At the MS0 level, AgCdAlTe3 (Cm) (remark: doubtful: it includes the strain energy of another functional's geometry) shows a formation energy from the elements of -0.41 eV/atom.
At the PET-OMat-S (machine-learned potential) level, Ni4Co4Fe (I4/mmm, #139) shows an elastic stiffness constant C44 of 129.7 GPa, a polycrystalline Poisson's ratio ν (Hill average) of 0.295, a longitudinal acoustic velocity (polycrystalline average) of 5.770 km/s, a transverse acoustic velocity vT in polycrystalline form of 3.112 km/s and an elastic-constant Debye temperature TD of 466.8 K.
According to GGA-PBEsol, Ga2NiCo2CuFe2 (P-4m2, #115) has a bulk modulus K of 189 GPa.
According to HSE06 hybrid DFT, ZnTiO3 (R32) has a mean atomic volume of 10.4 Å³/atom.
According to optB88-vdW+U, C12H24MnN6O2S4 (P21/c, #14) (P = 4 GPa) has a net magnetization of 0.10 μB/atom.
According to r2SCAN meta-GGA, lithium zinc silicate (C2/m, #12) has a formation energy from the elements of -2.34 eV/atom.
According to r2SCAN+D3(BJ)-ATM, GaAlCu2O4 (R-3m, #166) has a wavenumber of the lowest-lying optical phonon at the Brillouin zone centre (negative if imaginary) of 62.71 cm-1, an average electronic part of the relative permittivity of 5.370, a mean long-wavelength refractive index of 2.317 and a double refraction (ne − no) of -0.337.
According to DFT-LDA, Na2CsP (Fm-3m, #225) has a mean atomic volume of 25.3 Å³/atom.
At the GGA-PBEsol level, Ni3Mn5Fe2 (C2/m, #12) (using the Fe2Pt5Ni3 cell parameters) (remark: doubtful) shows an average nearest-neighbor distance of 2.517 angstrom.
According to GW (G₀W₀@HSE06), C10H10Fe (P21/c, #14) (P = 3 GPa) has a computed electronic band gap of 5.26 eV.
At the GGA-PBEsol level, Sc3P2Bi (P63/mmc, #194) (remark: doubtful: the average over energy may be far from the value at the Fermi level itself, and can even change the other way) shows a DOS near EF (about ±0.4 eV) of 0.401 states/eV per atom.
At the GAM level, Zn2Be2STe3 (R3m, #160) shows a wavenumber of the lowest-lying optical phonon at the Brillouin zone centre (negative if imaginary) of 43.40 cm-1.
At the PET-OMat-S (machine-learned potential) level, Fe5Al6 (Immm) (remark: without LO-TO splitting) shows a highest Γ-point phonon frequency of 413 cm-1.
At the r2SCAN meta-GGA level, zinc-blende GaN (F-43m) (-1.6% uniaxial strain along [110]) shows a hole conductivity effective mass (directional harmonic mean) of 0.404 m₀, a strain energy Es of 2.840 meV per atom and a longitudinal stress in uniaxial tension (+) or compression (−) of -4.890 GPa. In experiments on unstrained GaN (phase not stated), the hole mass is 0.6 m_e (4 K).
According to r2SCAN-L, ZnNi4Pt (Cmmm, #65) (opposite spins on successive (001) layers) has a net magnetization of 0.00 μB/atom.
At the r2SCAN meta-GGA level, SnPd5Ge (P4/mmm, #123) shows a mean atomic volume of 16.1 Å³/atom.